Calculated properties

compound; case; theory; remark; result
AlO adsorbed on Al-terminated RuAl(100); -; RPBE//rev-vdW-DF2; the same calculation in rev-vdW-DF2 missed its lab check; formation energy referenced to solid Al and gas-phase H2O and H2 -0.80 eV
CHC adsorbed on O-precovered Ru(0001) with 11.8 O atoms per nm²; 1.02 nm² cell; rev-vdW-DF2; this method missed its lab check on clean surfaces; "formation energy ΔE_f with respect to gaseous CH4 and H2 3.64 eV; change in E_ads with respect to the pristine surface (positive = less strongly bound) 1.81 eV"
BH adsorbed on Ir(211) precovered with 14.6 F per nm²; 1.09 nm² cell; RPBE//rev-vdW-DF2; "the same calculation in rev-vdW-DF2 missed its lab check on clean surfaces; the layer rearranges into a higher form than its reference, and a lower one may exist; the layer has a lower arrangement that the search missed"; "formation energy ΔE_f with respect to gaseous BH3 and H2 -0.61 eV; change in E_ads with respect to the pristine surface (positive = less strongly bound) 1.58 eV"
AlHI* on Mo(110); -; optB88-vdW//rev-vdW-DF2; "the same calculation in rev-vdW-DF2 missed its lab check; an adsorbate has partly split; some starts fell apart, so it may be short-lived"; ΔE_form with Al(s) and HI(g) as reference states -3.20 eV
interstitial O2 in a-Ga2O3; at a site beside a void where it rests at charge 0 as a triplet O2 molecule, with O bonded to no metal, and O bonded to no metal, Fermi level at the conduction band minimum, against O2 gas; HSE06; "a learned potential made the glass; not checked against measurements, and a related check on crystals missed; without dispersion; one site in one model"; "charged-state formation energy (q = 0) 1.78 eV; charged-state formation energy (q = -1) 0.74 eV; charged-state formation energy (q = -2) -0.84 eV"
SiHCl2 adspecies on the Si termination of Mo5Si3(110); -; r2SCAN+rVV10//rev-vdW-DF2; the same calculation in rev-vdW-DF2 missed its lab check; ΔE_f (vs. HCl(g), SiH4(g), H2(g)) -3.31 eV
Zn(C2H5)2F adsorbed on W(110); -; optB88-vdW//rev-vdW-DF2; "the same calculation in rev-vdW-DF2 missed its lab check; an adsorbate has partly split; some starts fell apart, so it may be short-lived"; energy of formation from Zn(s), CH4(g), HF(g) and H2(g) 0.82 eV
CH3O adsorbed on Co/Si-terminated CoSi(100); -; r2SCAN+rVV10//rev-vdW-DF2; "the same calculation in rev-vdW-DF2 missed its lab check; the energy of spin polarization is rev-vdW-DF2's; the slab's lower magnetic state isn't used"; ΔE_f (vs. CH4(g), H2O(g), H2(g)) 0.12 eV